First-principles data

α-cristobalite SiO₂(101) with 4.9 Si-CH₃ per nm² and adsorbed AlCl₃, adsorbed as the whole molecule, 0.61 per square nanometre / r2SCAN+rVV10 / shortest Al(adsorbate)-O(surface) bond length 1.93 angstrom / largest Δd(Al-Cl) on adsorption 0.055 angstrom